Ba2ZnV2O8 in P21/c by optB88-vdW → ΔEf -2.86 eV per atom
Nd10OSe14 in I41/acd by HSEsol → ΔEf -2.29 eV per atom
Cs2AgBiCl6 double perovskite in Fm-3m by rVV10 → ΔEf -1.54 eV per atom
paraelectric SbSI by HSEsol → ΔEf -0.35 eV per atom [experimental value: SbSI (phase not stated): formation enthalpy = -25.4 kcal/mol (vapour pressure measurement)]
portlandite Ca(OH)2 by DFT (PBEsol) → ΔEf -1.95 eV per atom [experimental value: formation enthalpy = -987 kJ/mol (298 K)]
Tl3TaS4 in I-43m by r2SCAN+D4 → ΔEf -0.82 eV per atom
hexagonal Sc3In in P63/mmc by MS2 → ΔEf -0.32 eV per atom
Cs3Bi2Br9 in P-3m1 by B3LYP → ΔEf -1.39 eV per atom
Pb3Bi2S6 in Cmcm by hybrid DFT (HSE06) (remark: it relaxed far from the starting structure) → ΔEf -0.46 eV per atom
rocksalt FeO by revPBE → ΔEf -0.78 eV per atom [experimental value: formation enthalpy = -272 kJ/mol (wüstite, 298.15 K, actual composition about Fe0.95O)]
rutile-type IrO2 by r2SCAN, corrected for spin-orbit coupling → ΔEf -0.98 eV per atom [experimental value: formation enthalpy = -242 kJ/mol, or -0.836 eV/atom (tetragonal)]
calcite-type FeBO3 by vdW-DF3-opt2 → ΔEf -1.95 eV per atom